antipolar orthorhombic HfO2 (Pbca) with 1.56% C substitution on the anion sublattice and 1.56% compensating vacancies on the O sublattice, no applied stress or strain, modeled with a Hf32CO62 cell
functional: r2SCAN+rVV10
Hf effective coordination number: 6.7
average bond length of Hf: 2.134 Å
O effective coordination number: 3.4
average bond length of O: 2.132 Å
C effective coordination number: 3.9
average bond length of C: 2.131 Å

antipolar orthorhombic (Pbca) HfO2 with N on 3.12% of the anion sites and F on 3.12% of the anion sites, no applied stress or strain, modeled with a Hf32O60N2F2 cell
functional: r2SCAN+rVV10
Hf effective coordination number: 6.8
average bond length of Hf: 2.136 Å
O effective coordination number: 3.5
average bond length of O: 2.133 Å
F effective coordination number: 2.9
average bond length of F: 2.238 Å